First-principles data

r2SCAN+rVV10 run on monoclinic C10H10ClNO (P2_1) finished: m_h* along c = 1.5 m0, m_h* (⊥ bc plane) = 3.8 m0, hole mass along the b-axis = 20 m0
r2SCAN+U run on tetragonal Rb4CoO4 (P4_2/nmc) finished: mean atomic volume = 20.2 Å³/atom
r2SCAN+rVV10 run on Ba2SnGeTe5 (Cmc21) finished: mean atomic volume = 35.6 Å³/atom
r2SCAN+U+rVV10 run on monoclinic Na2WCl6 (P2_1/c) finished: d_NN(W–Cl) = 2.38 angstrom, d_NN(Na–Cl) = 2.78 angstrom
r2SCAN meta-GGA run on orthorhombic SrNi2In3 (Cmcm) finished: principal EFG component V_zz at the Sr site = -3.54 ×10²¹ V/m², EFG asymmetry parameter η at the Sr site = 0.22, Sr NQCC (absolute value) = 26.1 MHz, frequency of the uppermost Sr NQR line = 4.33 MHz, principal EFG component V_zz at the Ni site = 1.49 ×10²¹ V/m², EFG asymmetry parameter η at the Ni site = 0.05
r2SCAN+rVV10 run on rhombohedral Li2TlTmCl6 (R-3) finished: density-of-states mass of conduction electrons = 2.3 m0, effective density of states in the conduction band at 300 K = 8.9e+19 per cm³, CB1–CB2 separation = 0.10 eV, m_h* = 1.4 m0, density of states effective mass of holes = 1.6 m0, effective valence band density of states (300 K) = 5e+19 per cm³
r2SCAN meta-GGA run on orthorhombic Nb3O2Cl5 (Pnnm) finished: hole effective mass along the a axis = 3.7 m0, hole mass along the b-axis = 3.8 m0, m_h* along c = 12 m0
r2SCAN+SOC run on orthorhombic Tl3NbSe2S2 (Fmm2) finished: spin-orbit-induced spin splitting in the valence band = 9 meV, linear-in-k valence-band spin-splitting parameter = 0.29 eV Å, conduction-band spin splitting Δ_c = 46 meV, spin-splitting coefficient α for conduction electrons = 0.51 eV Å